First-principles data

DFT (r2SCAN) gives MgSnP2 (I-42d) a magnetic moment of 0.00 μB/atom.

r²SCAN+rVV10 gives MoTeSe (Cm) a density of 7.19 g/cm³, an energy above competing phases of 12 meV/atom and a cohesive energy of 4.25 eV/atom.

r²SCAN+U predicts that Sr3Ti2TcO9 (C2/m) has a gain of a spin spiral over the lowest collinear order of 5.2 meV per magnetic atom, a twist of the spin spiral of 188 ° per nm, a period of the spin spiral of 19 Å and an angle from collinear of the spiral's nearest spins that turn of 76 °.

r²SCAN+rVV10 gives Mn2(CN2)S2 (C2/m) a formation energy of -0.47 eV/atom.

r²SCAN+rVV10 gives Si2N3H (P6_3/m) a magnetic moment of 0.00 μB/atom.

r²SCAN+rVV10 predicts that SrMg2Se4 (Immm) has a density of 4.42 g/cm³, an energy above competing phases of 105 meV/atom and a cohesive energy of 3.77 eV/atom.

DFT (r2SCAN) gives hexagonal YPO4 (P6222) a magnetic moment of 0.00 μB/atom.

hybrid DFT (HSE06) predicts that cubic ScN has a calculated least direct gap of 2.01 eV. Experimentally, it has a smallest direct gap of 2.1 eV (rock-salt).

r²SCAN+rVV10 gives Cu5Se3 (Pmmn) a density of 6.86 g/cm³, an energy above competing phases of 48 meV/atom, a cohesive energy of 3.72 eV/atom and a states at Fermi level of 0.43 per eV per atom.

DFT (r2SCAN) predicts that Ge2Te (Cmcm) has a density of 5.26 g/cm³, an energy above competing phases of 40 meV/atom, a cohesive energy of 3.35 eV/atom and a states at Fermi level of 0.11 per eV per atom.

r²SCAN+rVV10 gives AgAuTe (I4_122) a magnetic moment of 0.00 μB/atom.

DFT (r2SCAN) gives the (101) surface of Au2MoO6 (P42/mnm) (remark: perhaps lowered by a distortion) a surface energy of 0.30 J/m2.

DFT (r2SCAN) gives CuZrNS (Pmn2_1) a volume of 15.9 Å³/atom.

r²SCAN+rVV10 predicts that FrCuTe3Se (P2_12_12_1) has a shear modulus of 9.3 GPa and a Young's modulus of 23.7 GPa.

the learned potential PET-OMATPES, at its own relaxed structure and not DFT's predicts that SrScCoRuAg (Pm) has a volume in a learned potential, at its own relaxed structure of 22.08 Å³ per atom, a formation energy in a learned potential, at its own relaxed structures of -0.230 eV per atom and an energy above rivals in a learned potential, at its own relaxed structures of 109 meV per atom.

PBEsol+DMFT at 600 K with a fixed double counting, paramagnetic predicts that Co5NiGe3 (Pnma) (double counting: fixed, bands: pbesol, kelvin: 600) has a paramagnet's gap by DMFT of 0.0 eV, a mass enhancement by DMFT of 1.73, an electronic heat capacity coefficient γ by DMFT, per formula unit of 49.4 mJ/(mol K²), a paramagnet's largest lasting local moment along one axis by DMFT of 0.44 μB and a largest instantaneous local moment along one axis by DMFT of 1.46 μB.

DD-RSH-CAM predicts that KClO3 (I-43m) has a calculated excess of the least direct gap over the band gap by DD-RSH-CAM of 0.00 eV.

DFT (r2SCAN) predicts that MgInSiN3 (P2_1) has a volume of 12.2 Å³/atom.

DFT (r2SCAN) predicts that Zr4MnSi(210) (P4/mcc) has a surface energy of 2.02 J/m2.

r²SCAN+rVV10 gives CuPd2F6 (Pbca) a density of 6.16 g/cm³, an energy above competing phases of 8 meV/atom and a cohesive energy of 3.60 eV/atom.

hybrid DFT (HSE06) predicts that Li25MnO13 (C2/m) has a largest atomic moment of 3.19 μB, a magnetisation of 0.14 T and a lead of parallel spins over the best other order of 0.0 meV per magnetic atom.

DFT (r2SCAN) gives TiGe2N4 (P4_122) a calculated band gap of 0.60 eV.

DFT (r2SCAN) gives Tl2InTaS5 (P2_1) a magnetic moment of 0.00 μB/atom.

DFT (r2SCAN) predicts that CaNi4Ga2 (P4_2/mnm) has a magnetic moment of 0.00 μB/atom.